CrCo2 (space group Cm) / r²SCAN (remark: doubtful) / DOS within ~0.2 eV of E_F 1.019 states/eV per atom / spin polarisation near the Fermi level -15.34 % / largest atomic spin magnetic moment 1.393 μ_B